First-principles data

SG4 run on CdMg4ZnZr4 (space group Cmmm) finished: formation energy from the elements = -0.06 eV atom⁻¹
HSE06 run on MoTa(001) (space group Pmmm), 11.4 Å film finished: workfunction = 4.89 eV
r²SCAN-L run on Hf12Ir3Pt (space group Fm-3) (remark: doubtful: it includes the strain energy of another functional's geometry) finished: formation energy from the elements = -0.44 eV atom⁻¹
HSE06 run on N5TaTi2W2 (space group P3m1), S_N center (next to 3 Ta and 3 Ti), 1 in 20 finished: substitution energy = 2.20 eV
vdW-DF-C09 run on palladium(311) (space group Fm-3m), 8.2 Å film finished: workfunction = 5.07 eV [observed: Pd (Fm-3m): work function = 4.99 eV (Richardson value, thermionic emission)]
vdW-DF2 run on BrCl3Cs2Sn (space group I4mm), Ga_Sn center, 1 in 5 (remark: doubtful) finished: net spin magnetisation per cell = 0.000 μ_B, max. atomic spin moment ms = 0.000 μ_B
HSE06 run on Ni2SbSn(11-20) (space group P-6m2), 5.9 Å film finished: electronic density of states near the Fermi level (within about 0.2 eV) = 0.336 states/eV per atom
r²SCAN run on Sc2InS (space group R-3m), (11-20) surface, 7.1 Å film finished: avg. NN distance rNN = 2.624 angstrom, film thickness (nucleus to nucleus) = 5.808 angstrom, shortest interatomic distance = 2.485 angstrom
HSE06 run on Ir6RhV (space group P4/mmm), Ta_V center, 1 in 4 finished: substitution energy = -0.63 eV
PET-OMAD-S (machine-learned potential) run on Ba2LaRu6Sb6 (space group Fmmm) finished: cell volume per atom = 22.6 A^3/atom
HSE06 run on Cr5Mo4(110) (space group I4/mmm), 6.3 Å film (remark: doubtful: it includes the strain energy of another functional's geometry) finished: γ_surf = 3.28 J m-2
r²SCAN+rVV10 run on Nb2Mn3Rh (space group P63/mmc), neutral Nb-on-Rh antisite, 36-atom cell finished: electronic density of states near the Fermi level (within about 0.4 eV) = 1.057 states/eV per atom